According to ωB97M-V/SMD//B3LYP-D4, the first transition state in the aqueous cleavage of the Zr-N bond of Zr(OH)3-NH2 (a cluster model of the oxidised surface of a nitride of Zr) by HF2⁻ (3 further explicit waters, etchant at 1 mol/L, a path on which the metal first binds the new group; at this point: Zr-F forms) has a WBI(Zr–F, forming) of 0.10.